{"formula": "wurtzite GaN", "sg": "P63mc", "case": "As on N's site next to As on N's site, charge +1, spin 1/2, about Cs symmetry, nucleus: Ga with 4 N at 1.93 to 1.95 Å, 5.05 Å from the atom with the most spin, mean of 2 alike", "xc": "DD-PBE0 on HSE06 geometries", "e²qQ/h for ⁶⁹Ga [MHz]": -5.88, "local spin population from Voronoi analysis [electrons]": 0.005}